## subsurface boron occupying an interstitial position in Mo(100), areal boron concentration 1.3 nm⁻², lowest-energy configuration with the atom 2.15–4.3 Å below the surface
rev-vdW-DF2 results
B height above the topmost atoms of the clean surface: -4.46 angstrom
distance from the boron atom to its nearest molybdenum neighbor: 2.00 angstrom
partial charge on B from Bader analysis: -0.94 e

## transition state for diffusion of B into the ferromagnetic Ni(100) surface, B at 1.8 at./nm², between its strongest binding sites 0 to 2.15 Å and 2.15 to 4.3 Å under the surface
rev-vdW-DF2 results
remark: a whole plane shifted sideways, so it may depend on the slab's size; the saddle leads to a state with a displaced host atom
B height above the topmost atoms of the clean surface: -2.11 angstrom
distance from the boron atom to its nearest nickel neighbor: 1.84 angstrom
partial charge on B from Bader analysis: 0.09 e
change in the slab's magnetic moment: -2.2 Bohr magnetons